First-principles data

When LiScTiO4 (Imma) is calculated with DFT (r2SCAN), the density is 3.44 g/cm³, the energy above the lowest-energy combination of other phases is 46 meV atom⁻¹ and the E$_{coh}$ per atom is 6.36 eV per atom.